{"formula": "Ba2CaMoO6", "sg": "No. 87", "case": "(0 0 1) facet, against: GaAs", "xc": "band alignment (HSE06, as a correction to r2SCAN+rVV10)", "remark": "from the mean of two faces 1.1 eV apart; about 1.1 eV more on a face of like energy", "HSE06 valence band offset (hole barrier) from GaAs at the most stable surface [eV]": 0.53}
{"formula": "GaF3", "sg": "R-3c", "case": "(01-12) surface, against: GaAs", "xc": "band alignment (HSE06, as a correction to r2SCAN+rVV10)", "remark": "about 1.1 eV less on a face of like energy", "HSE06 valence band offset (hole barrier) from GaAs at the most stable surface [eV]": 8.07}
{"formula": "GeSi2O6", "sg": "Pbcn", "case": "(011) surface, against: GaAs", "xc": "band alignment (HSE06, as a correction to r2SCAN+rVV10)", "remark": "about 0.8 eV less on a face of like energy", "HSE06 valence band offset (hole barrier) from GaAs at the most stable surface [eV]": 3.52}
{"formula": "BaSrCdMoO6", "sg": "No. 148", "case": "(0001) facet, against: GaAs", "xc": "band alignment (HSE06, as a correction to r2SCAN+rVV10)", "remark": "about 1.2 eV more on a face of like energy", "HSE06 valence band offset (hole barrier) from GaAs at the most stable surface [eV]": 0.36}